Computed values

Within DFT (r2SCAN), CaClCs2I3 (Immm) is found to have an atomic volume of 46.6 Å^3/atom.

Within TM, InN4ScY2 (Cmmm) is found to have an atomic volume of 13.4 Å^3/atom.

Within DFT (r2SCAN), Ge2NbTaTi2 (P-4m2) is found to have an atomic volume of 17.0 Å^3/atom.

Lu5O4Y3 (C2) was studied in SevenNet-0 (machine-learned potential), where its atomic volume equals 19.1 Å^3/atom.

BiBr3Cl3Li2Rb (P1) ((100)-plane biaxial strain: -1%) was studied in DFT (r2SCAN), where its atomic volume equals 31.9 Å^3/atom.

Within MACE-MPA-0 (machine-learned potential), Cu2S2Se2SiZn (Fmm2) ((001)-plane biaxial strain: -3%) is found to have an atomic volume of 19.7 Å^3/atom.

Within DFT (r2SCAN), CoNi4Pd (F-43m) is found to have an atomic volume of 11.7 Å^3/atom.

CrGaRu2 (Fm-3m) was studied in TM, where its atomic volume equals 13.1 Å^3/atom.

BrI5P3Rh3 (P31m) was studied in DFT (LDA), where its atomic volume equals 24.0 Å^3/atom.

FePb2 (I4/mcm) was studied in DFT (r2SCAN), where its atomic volume equals 22.9 Å^3/atom.

Within DFT (PBEsol), Hf2SSeSi2 (P4mm) is found to have an atomic volume of 16.9 Å^3/atom.

Within r²SCAN+D3(BJ), AlBiGaP (Cc) is found to have an atomic volume of 25.1 Å^3/atom.